Computed values

Within HSE06, monoclinic Ga2Al3PSb2As2 (space group C2) is found to have an energy of mixing from Ga2Al3PAs4 and Ga2Al3PSb4 in the Imm2 structure of 12.64 meV/atom.